compound, symmetry, case, method, average distance from Au to its 2 nearest neighbors [Å]
Li2AgAuPd2O4, No. 25, 2/2 SL, PBE, 2.255